Simulation summary

Compound & Symmetry & Case & Theory & Remark & Result & experimental value \\
\hline
FeCo$_3$Ni$_2$ & No. 10 & - & EAM (force field) & - & compression modulus 169 GPa & - \\
Hf$_2$PbGeO$_8$ & No. 65 & - & PBEsol & doubtful & ε(0) 22.1 & - \\
silicon diselenide & No. 122 & - & r2SCAN & - & single-crystal elastic constant C44 29.30 GPa; maximum phonon frequency at Γ (simulation cell) 448.5 1/cm; Voigt-Reuss-Hill Poisson ratio ν$_{VRH}$ 0.215; longitudinal wave speed c$_L$ in a polycrystal 3.506 km/s; polycrystalline shear wave velocity 2.111 km/s; Debye temperature from elastic constants 233.4 K & - \\
palladinite (palladium(II) oxide) & - & uniaxial strain ∥ [001]: +1% & WC & - & theoretical band gap 0.00 eV & unstrained PdO (P42/mmc): band gap 1.0 eV \\
In5GaAs4Sb2 & C222 & - & MACE-MPA-0+D3(BJ) (machine-learned potential) & - & polycrystalline shear wave velocity 1.891 km/s; Debye temperature from elastic constants 204.1 K & - \\
HfMo$_4$ & No. 166 & - & HSE06 & - & wavenumber of the lowest-lying optical phonon at the Brillouin zone centre (negative if imaginary) 167.8 1/cm & - \\
HfTaNbC3 & Imm2 & -1.5% uniaxial strain along [100] & HSE06 & - & density of states within about 0.2 eV of the Fermi energy 0.249 states/eV per atom; E$_{strained}$ − E$_{unstrained}$ 4.429 meV/atom; uniaxial stress (+ tensile, − compressive) -8.251 GPa & - \\
YPt$_2$Li & No. 139 & - & PBEsol & - & wavenumber of the lowest-lying optical phonon at the Brillouin zone centre (negative if imaginary) 107.1 1/cm & - \\